With AM05, we obtain for BaFeSbO₆ (space group P312, #149) (lattice parameters set to BaRuSbO₆ values) a magnetic moment of 0.3 μB per atom. Calculations on CdBi2S4 (space group R-3m) with LDA (VWN) yield a hole mass (harmonic mean over directions) of 1.592 m_e. Calculations on Sc3CoCd (space group P63/mmc) with r²SCAN yield a density of 4.849 g/cm³, a mean distance to the nearest neighbour of 2.614 Å, a lattice constant a of 6.869 Å, a lattice constant c of 5.132 Å and a mean distance from the Cd site to its 12 nearest neighbours of 3.300 Å. Calculations on ordered TaCoGe₀.₅Si₀.₅ (space group Pmc2₁, #26) with r2SCAN+rVV10 yield a volume of 13 Å³ per atom. With MACE-MPA-0 (machine-learned potential), we obtain for Hf₅C₄O (space group R3̄m, #166) (remark: without LO-TO splitting) a highest zone-center phonon of 654 cm⁻¹. Calculations on Au₃Cd (space group I4/mmm, #139) ([110] axis strained uniaxially by +2%) with GGA-PBEsol yield a density of states within about 0.2 eV of the Fermi level of 0.289 states/eV per atom, a mean Fermi velocity of 13.02 10⁵ m/s, an energy relative to the unstrained cell of 1.636 meV/atom and a uniaxial stress, positive in tension of 1.154 GPa. Calculations on WSi (space group P2₁3, #198) with GGA-PBEsol yield a volume of 14 Å³ per atom. With r2SCAN+rVV10, we obtain for ordered SnWS₁.₅Se₂.₅ (space group P3m1, #156) a calculated band gap of 0.0 eV.